Q: What does DD-PBE0 give for interstitial O in amorphous In-Ga-Zn-O with an In:Ga:Zn atomic ratio of 5:1:6 (at a site where it rests at charge 0 as a peroxide ion, with O bonded to In at 2.17 Å, Zn at 2.21 Å, In at 2.55 Å, and O bonded to In at 2.13 Å, In at 2.38 Å, In at 2.41 Å) (remark: a learned potential made the glass; not checked against measurements, and a related check on crystals missed; a single hole may be bound too weakly; one site in one model; a lower form of another sort isn't counted)?
A: The transition level ε(2-/-) measured down from the CBM is 1.75 eV and the transition level ε(2-/-) measured from the VBM is 1.08 eV.

Task: estimate the HISS result for an O vacancy in amorphous In-Sn-Zn oxide (In:Sn:Zn = 4:1:1) (mean over sites) (remark: a learned potential made the glass; not checked against measurements; some of its traps are shallow in r2SCAN, and may ionise in a larger cell; leaves out sites that trap nothing; at some sites another trap is over 1 eV lower).
Answer: transition level ε(0/2+) measured down from the CBM -0.39 eV, (+2/0) charge transition level below the conduction band minimum, after any downhill hop in each charge state -0.57 eV and +2/0 transition level below the conduction band, with both charges kept at one site 0.01 eV

Task: estimate the HSE06 (relaxed in HSE06) result for interstitial oxygen in low-density amorphous InGaZnO4 (5.53 g/cm³) (at a site where it rests at charge 0 as a peroxide ion, with O bonded to Zn at 2.00 Å, Ga at 2.05 Å, In at 2.38 Å, and O bonded to Zn at 1.97 Å, Zn at 2.11 Å) (remark: a learned potential made the glass; not checked against measurements, and a related check on crystals missed; one site in one model; includes a lasting rearrangement of the glass).
Answer: transition level ε(-/0) measured down from the CBM 1.10 eV and transition level ε(-/0) measured from the VBM 1.57 eV

Task: estimate the DD-PBE0 result for H interstitial in amorphous In-Si-O (In:Si = 14:1) (independent structural model 4 with 152 atoms) (remark: a learned potential made the glass; not checked against measurements).
Answer: position of the (+1/-1) defect level below the bottom of the conduction band (energetically most favourable site for each charge, hydride centres only at -1) -1.12 eV and energy separation EC − ET for the +1/-1 transition between the lowest-energy sites of the two charge states -0.59 eV

Q: What does rev-vdW-DF2 give for Nb on N's site in free-standing monolayer h-BN (remark: the same atoms are lower as another defect; the conduction band edge is a weakly bound state; such values missed their lab check)?
A: The transition level ε(0/+) measured down from the CBM is 3.39 eV and the transition level ε(-/0) measured down from the CBM is 1.04 eV.

Q: What does DD-PBE0 give for O-site vacancy in amorphous quaternary In–Ga–Zn–O, In:Ga:Zn = 2:3:1 (mean of the values at the individual sites) (remark: a learned potential made the glass; not checked against measurements; some of its traps are shallow in r2SCAN, and may ionise in a larger cell)?
A: The transition level ε(0/2+) measured down from the CBM is 0.33 eV.

Q: What does HSE06 (relaxed in HSE06) give for H interstitial in amorphous In-Sn-O (In:Sn = 5:1) (sample-averaged value) (remark: a learned potential made the glass; not checked against measurements; the RPA puts such levels lower in energy; some of its traps are shallow in r2SCAN, and may ionise in a larger cell)?
A: The energy separation EC − ET for the +1/-1 transition between the lowest-energy sites of the two charge states is -1.06 eV.

Q: What does hybrid DFT (HSE06) give for the point defect Sb(Ge) in α-germanium monoselenide (remark: this method missed its lab check)?
A: The transition level ε(-/+) measured down from the CBM is 0.24 eV.

Q: What does DFT (r2SCAN) give for self-trapped holes (a peroxide at charge +2) in amorphous In-Ga oxide (In:Ga = 1:5) (mean over sites at the top of the valence band) (remark: a learned potential made the glass; not checked against measurements, and a related check on crystals missed)?
A: The transition level ε(0/2+) measured down from the CBM is 1.89 eV and the transition level ε(0/2+) measured from the VBM is 0.10 eV.

Task: estimate the hybrid DFT (HSE06) result for an H interstitial in amorphous In-Ga-Sn-Zn-O with atomic ratio In:Ga:Sn:Zn = 2:1:1:2 (independent structural model 5 with 145 atoms) (remark: a learned potential made the glass; not checked against measurements; the RPA puts such levels lower in energy).
Answer: position of the (+1/-1) defect level below the bottom of the conduction band (energetically most favourable site for each charge, hydride centres only at -1) -1.13 eV and energy separation EC − ET for the +1/-1 transition between the lowest-energy sites of the two charge states -0.58 eV

Q: What does hybrid DFT (HSE06) give for the O-site N dopant in amorphous InGaZnO (In/Ga/Zn = 1/4/1) (O site originally coordinated by three Ga atoms at 1.85, 1.91 and 2.01 Å) (remark: a learned potential made the glass; not checked against measurements, and a related check on crystals missed; the RPA puts such levels lower in energy; one site in one model; includes a lasting rearrangement of the glass)?
A: The transition level ε(-/+) measured down from the CBM is 0.76 eV.